Computed values

Crystal & Case & Functional & Remark & Adsorbate net charge from Bader analysis [e] & ΔΦ [eV] \\
\hline
(3-aminopropyl)triethoxysilane adsorbed on TiN(111), with a full layer of NH in the places of the next N & undissociated, 0.68 molecules/nm² & r2SCAN+rVV10 & an idealized termination & -0.01 & -0.18 \\